Computed values

formula & system & theory & remark & infrared intensity (per cell, field normal to the surface) [km/mol] \\
\hline
α-cristobalite SiO2(101) with 4.9 single silanols per nm² & band of the O-H stretch of weakly hydrogen-bonded OH bonded to Si (the higher in wavenumber of 2 such; 2 modes per cell) at the reacting site before the step O-SiMe3* + WF6 → O-WF5* + SiMe3F (earlier: SiMe3(NMe2) binds at O-H and loses NMe2 as HNMe2), 1.6 nm² cell & r2SCAN+rVV10 & not checked against measurements & 1.6 \\